First-principles data

| formula | case | method | remark | result |
|---|---|---|---|---|
| InGaZnO$_4$ (amorphous, low density, 5.53 g/cm³) | Zn atom (bonded to 4 O; to 5 O without the defect; 3.72 Å from the defect) at interstitial H (charge -1; as a hydroxyl; nearest metals Ga at 2.4 Å, Zn at 2.5 Å, In at 3.1 Å, Ga at 3.4 Å and Zn at 3.6 Å) | HSE06 on r2SCAN geometries | such values missed their lab check; a learned potential made the glass; metals trap two of the electrons, and in HSE06 such forms are almost never as stable as charge +1; includes a lasting rearrangement of the glass; the sign means little, as η is near 1 | ⁶⁷Zn quadrupolar coupling constant C_Q -21.8 MHz |
| non-crystalline In-Zn oxide of metal composition In:Zn = 1:3 | Zn atom (bonded to 4 O; 2.85 Å from the defect) at an O vacancy holding one H (charge +1; as H on metal; the missing O was bonded to 3 In and 1 Zn; nearest metals Zn at 2.0 Å, In at 2.1 Å, In at 2.2 Å, In at 2.7 Å and Zn at 2.8 Å) | LAK on r2SCAN geometries | such values missed their lab check; a learned potential made the glass; the sign means little, as η is near 1 | ⁶⁷Zn quadrupolar coupling constant C_Q 17.7 MHz |
| In-Ga-Zn oxide (amorphous, 1:1:4 metal atomic ratio) | Zn atom (bonded to 4 O at 1.88 to 2.08 Å) (the highest in coupling of 3 such), quenched sample no. 2, free of defects | HSE06 on r2SCAN geometries | such values missed their lab check; a learned potential made the glass | ⁶⁷Zn quadrupolar coupling constant C_Q 23.1 MHz |
| In-Ga-Zn oxide (amorphous, 1:1:2 metal atomic ratio) | Zn atom (bonded to 4 O; 2.61 Å from the defect) at an O vacancy (charge 0; the missing O was bonded to 1 In, 1 Ga and 2 Zn; nearest metals Zn at 1.8 Å, Ga at 2.1 Å, In at 2.5 Å, Zn at 2.6 Å and Zn at 2.9 Å) | r²SCAN | such values missed their lab check; a learned potential made the glass | ⁶⁷Zn quadrupolar coupling constant C_Q 40.9 MHz; asymmetry η$_Q$ of the quadrupole coupling tensor 0.63 |
| In-Ga-Zn oxide (amorphous, 1:3:2 metal atomic ratio) | Zn atom (bonded to 5 O; 3.37 Å from the defect) at an O vacancy (charge 0; the missing O was bonded to 1 In, 1 Ga and 2 Zn; nearest metals Ga at 1.4 Å, Zn at 1.4 Å, In at 2.5 Å, Zn at 2.7 Å and Zn at 3.4 Å) | HSE06 on r2SCAN geometries | such values missed their lab check; a learned potential made the glass | ⁶⁷Zn quadrupolar coupling constant C_Q 25.0 MHz |
| amorphous In-Ga-Zn oxide (In:Ga:Zn = 3:1:1) | Zn atom (bonded to 5 O; 3.90 Å from the defect) at an O vacancy holding one H (charge -1; as H on metal; the missing O was bonded to 2 In and 1 Zn; nearest metals In at 1.6 Å, In at 2.1 Å, In at 2.2 Å, Zn at 2.6 Å and Zn at 3.1 Å) | LAK on r2SCAN geometries | such values missed their lab check; a learned potential made the glass; it may ionize in a larger cell; metals trap two of the electrons, and in HSE06 such forms are almost never as stable as charge +1 | ⁶⁷Zn quadrupolar coupling constant C_Q 25.0 MHz |